Formula	Symmetry	System	Method	Hole conductivity effective mass (directional harmonic mean) [m₀]
MgZn2O3	Imm2	+2% uniaxial strain along [010]	vdW-DF	0.767